crystal  symmetry  case  method  remark  result
reaction ZrHCl(g) + e⁻ → ZrH⁻(g) + Cl(g)  -  -  r2SCAN-D4//ωB97X-D3(BJ)  not checked against measurements  thermochemical threshold at 0 K 4.56 eV
Si  Fd-3m  ordered alloy with Ge on 1 of 2 Si sites, neutral SiGe cell of symmetry F-43m, in tension along [111], other stresses relaxed  DFT-r2SCAN  -  volumetric strain at a tensile strain of 15% 12.3 %; volumetric strain at a tensile strain of 17.5% 14.5 %; volumetric strain at a tensile strain of 20% 16.5 %; volumetric strain at a tensile strain of 22.5% 18.9 %
t-Hf0.5Zr0.5O2 (112) slab in vacuum (P42/nmc, 8 cation layers)  -  3 peroxo-type O adatom(s) per 37 Å² surface cell on each side, layer-by-layer Hf/Zr ordering, indices of the 3.6 × 3.6 × 5.2 Å bulk cell  r2SCAN+rVV10  not checked against measurements; it may have no barrier to the lower form; only metastable  percent change in the distance between cation planes 1 and 2 with respect to the bulk (counting from the side with the higher vacuum level) -2.4 %; percent change in the distance between cation planes 2 and 3 with respect to the bulk (counting from the side with the higher vacuum level) -0.9 %; percent change in the distance between cation planes 3 and 4 with respect to the bulk (counting from the side with the higher vacuum level) 3.7 %; percent change in the distance between cation planes 4 and 5 with respect to the bulk (counting from the side with the higher vacuum level) -3.5 %; percent change in the distance between cation planes 5 and 6 with respect to the bulk (counting from the side with the higher vacuum level) 2.5 %; percent change in the distance between cation planes 6 and 7 with respect to the bulk (counting from the side with the higher vacuum level) 1.9 %
self-trapped holes (a peroxide at charge +2) in amorphous In-Ga-Zn oxide (In:Ga:Zn = 1:4:1)  -  on atoms within a few Å of an O site at the top of the valence band, originally bonded to Ga at 1.82 Å, Zn at 2.00 Å, In at 2.12 Å  DD-PBE0  a learned potential made the glass; not checked against measurements, and a related check on crystals missed; one site in one model  charge-state transition level (+2/0) under the CBM 2.81 eV; charge-state transition level (+2/0) referenced to the VBM 1.14 eV
tricarbonyl(2,3-dimethylbutadiene)ruthenium adsorbed on amorphous Al2O3 with 7.2 OH per nm²  -  adsorbed as the whole molecule, 0.90 per square nanometre  rev-vdW-DF2//r2SCAN+rVV10  not checked against measurements; one small patch, and a learned potential made the glass; the surface is metastable, as it has a lower form  adsorption energy E_ads (negative = exothermic) -0.85 eV
hydroxylated monoclinic HfO2(-111), with 2.3 terminal OH and 2.3 bridging OH per nm²  -  F atom (in F5W; bonded to W; F-W 1.85 Å) of the adsorbed product of the step O-H* + WF6 → O-WF5* + HF, coverage 0.76 per nm²  HSE06 ΔSCF on r2SCAN+rVV10 geometries  not checked against measurements; the product may have lower forms  ΔEB(F 1s) relative to W-bonded F in WF6 gas -3.61 eV
amorphous SiO2 with a surface OH density of 4.1 nm⁻²  -  band of the C-H stretch of CH bonded to two C and Hf (5 modes per cell) at the reacting site before the step O-H* + O-Hf(C5H5)(NMe2)2* → (O)2Hf(C5H5)(NMe2)* + HNMe2 (earlier: HfCp(NMe2)3 binds at O-H and loses NMe2 as HNMe2), simulation cell of 1.5 nm²  DFT-PBEsol  one small patch, and a learned potential made the glass  average interatomic distance in the bonds that stretch 1.091 Å
reaction Ir(acac)2* → Ir(CH3C(O)CHC(CH2)O)(acac)* + H* on Si-terminated IrSi(011) (axes b < a < c)  -  acac: acetylacetonate  optB88-vdW//rev-vdW-DF2  this method puts whole depositions too far uphill  energy of reaction with all species adsorbed separately 0.15 eV
cubic Ru-Ti compound RuTi  Pm-3m  Mo diffusion via vacancies, substitutional on the Ti site, paired with a Ti vacancy, chemical potentials limited by the elemental phases or spontaneous vacancy formation, competing compounds neglected  DFT-r2SCAN  this method missed its lab check; diffusion in real samples may be far faster  activation energy for diffusion including vacancy formation in the ruthenium-rich limit 5.10 eV; activation energy for diffusion including vacancy formation in the titanium-rich limit 6.79 eV
CH3C(CH)(O)O(ads) → CH3C(O)O(ads) + CH(ads) on Ru(10-11)  -  -  rev-vdW-DF2  not checked against measurements  energy of reaction with all species adsorbed separately -1.42 eV
gas-phase electron-impact dissociative ionization e + WH2Cl3 → WHCl3⁺ + H + 2e  -  -  r2SCAN-D4//ωB97X-D3(BJ)  not checked against measurements; a structure keeps a stray imaginary mode  thermochemical threshold at 0 K 10.31 eV
tetragonal Ba-Pd-Sn compound BaPdSn3  I4mm  r2SCAN lattice parameters and atomic positions  HSE06 + Boltzmann transport with a constant mean free path  the same calculation in r2SCAN missed its lab check; a component's sign depends on the scattering that is assumed  initial slope dρ_H/dB of the ordinary Hall resistivity for B ∥ a at 295 K (negative if electron-like) -1.20 ×10⁻¹⁰ m³/C; ordinary Hall coefficient R0 in the low-field limit (T = 295 K, H ∥ c, negative for electrons) 6.03 ×10⁻¹⁰ m³/C; orientation-averaged normal Hall coefficient at 295 K (low field, negative for n-type conduction) 1.21 ×10⁻¹⁰ m³/C
one Na atom on suspended single-layer 1H-MoSe2 with one O substituting for Se on the upper side  -  relaxed adsorption geometry, approach from above  r2SCAN+rVV10  -  Bader charge of Na 0.92 e; nearest-neighbor Na–O distance 2.18 Å; nearest-neighbor Na–Mo distance 3.36 Å
Mn substituting for Ru at the Σ3 (112)[1-10] symmetric tilt grain boundary in CsCl-type RuAl  -  1.15 solute atoms per nm²  r2SCAN + Landauer transport  this method missed its lab check on pure metals' clean boundaries; what a magnetic solute adds depends strongly on the functional; may not be converged  ΔγGB (specific resistance change from the clean GB) 0.176 fΩ m²; RA product 0.831 fΩ m²; mean electron reflectance 53.1 %; Landauer conductance divided by cross-sectional area 0.6390 ×10¹⁵ S/m²
an adatom of Au on free-standing monolayer 2H-MoTe2  -  -  dielectric-dependent range-separated hybrid r2SCAN  a further charge may be stable  stable charge state at midgap Fermi level 0.00 e; most positive thermodynamically stable charge 1 e; most negative stable charge state -1 e
InGaZnO4 (amorphous, low density, 5.24 g/cm³)  -  O atom (bonded to 1 In and 3 Zn at 1.88 to 2.17 Å), no defects, quench #1  LAK on r2SCAN geometries  such values missed their lab check; a learned potential made the glass  NQCC C_Q for ¹⁷O 1.34 MHz